* Pm-3m TmIn3(100) on a Fm-3m Rb2PbCl6(100) substrate: r²SCAN+rVV10 shortest interatomic distance across the interface 2.63 Å, interfacial dipole shift -0.77 eV